Simulation summary

Calculations on silicon diffusion via vacancies in Ti2CN in I4_1/amd (ordered compound, not a random alloy, X_Ti–V_Ti pair (X = migrating atom)) with PBEsol on r²SCAN geometries (remark: not checked against measurements; activation energies built on it missed their lab check) yield an activation energy for migration in the [100] direction of 4.21 eV, an upper bound on the migration barrier for three-dimensional diffusion of 4.24 eV and an E_saddle,max (solute hops) − E_min (solute–vacancy pair) of 1.74 eV. Calculations on gaseous TiCl3(NHMe) (name: trichloro(methylamido)titanium) with ωB97M-V without VV10//ωB97X-D3(BJ) yield a magnitude of the dipole moment of 3.60 D. With r²SCAN, we obtain for wurtzite-type ZnO with magnesium substituted on 33.3% of the cation sites (-1% biaxially strained (0001) film, disorder represented by a single Zn32Mg16O48 SQS, concerted polarization flip through the flat-layered hexagonal structure) a P_sp (half the switching charge along c) of 86.6 μC cm⁻². Calculations on the reaction O-H* + Mo(NMe2)4 → O-Mo(NMe2)3* + HNMe2 (Mo(NMe2)4 = tetrakis(dimethylamido)molybdenum) on β-Si3N4(0001) with 6.0 OH/nm² and 6.0 NH/nm² (surface cell area 1.50 nm², p = 10 Pa) with transition-state theory on ωB97M-V//r²SCAN+rVV10 (remark: r2SCAN+rVV10 missed its lab check on sticking probabilities; from a constrained structure, not a true saddle; the slab has a lower form; with estimated vibrations) yield a common logarithm of the net per-site reaction rate in s⁻¹ at 150 °C, competition from other reactions ignored of -0.1, a common logarithm of the net per-site reaction rate in s⁻¹ at 250 °C, competition from other reactions ignored of -0.8, a common logarithm of the net per-site reaction rate in s⁻¹ at 350 °C, competition from other reactions ignored of -1.3 and a common logarithm of the net per-site reaction rate in s⁻¹ at 450 °C, competition from other reactions ignored of -1.7. With optB88-vdW//r²SCAN+rVV10, we obtain for the reaction Hf(NMe2)4 → Hf(NMe2)3* + NMe2* (Hf(NMe2)4 = tetrakis(dimethylamido)hafnium) at a full inhibitor layer of 3-hexyne (bound by hexyne → C6H9* + ½ H2; 2.7 per nm²), less one molecule per cell, on Cu(111) (clean surface) (in-plane cell area 1.48 nm²) (remark: not checked against measurements; the inhibitors move aside, over an unknown barrier) a final-state energy with products adsorbed, relative to reactants at infinite separation of 0.39 eV. Calculations on B2 CdY in Pm-3m (cell and coordinates from the r²SCAN meta-GGA) with r²SCAN + Boltzmann transport with a constant mean free path (remark: this method missed its lab check) yield an apparent carrier conc. n_Hall at 295 K (from magnitude of avg. R_H) of 3.94 ×10²² cm⁻³ and a Hall mobility per nm of mean free path at 295 K of 1.23 cm² V⁻¹ s⁻¹. With ωB97M-V//r²SCAN+rVV10, we obtain for AlMe3 adsorbed on amorphous Al2O3 with 7.2 F per nm² (undissociated, 0.90 molecules/nm²) (remark: not checked against measurements; partly dissociated, with a bond stretched by over 18%; one small patch, and a learned potential made the glass; the surface is metastable, as it has a lower form; at best metastable, as a reacted form is lower in r2SCAN+rVV10; a bond of the surface opens) an E_ad with ½ E(Al2Me6) as the gas-phase reference of -0.95 eV. Calculations on the reaction [C6H15O3Si]* + Hf(OtBu)4 → OtBu* + [C6H15O3Si]Hf(OtBu)3* (Hf(OtBu)4 = tetrakis(tert-butoxo)hafnium) at a full inhibitor layer of trimethoxy(propyl)silane (bound by Si(nPr)(OMe)3 → SiC6H15O3* + ½ H2; 1.9 per nm²), less one molecule per cell, on bare Ru(0001) (1.57 nm² cell) with rev-vdW-DF2//r²SCAN+rVV10 (remark: not checked against measurements; an unconfirmed saddle) yield a TS energy relative to separated reactants of 1.33 eV and an energy barrier with respect to the adsorbed state of 2.34 eV.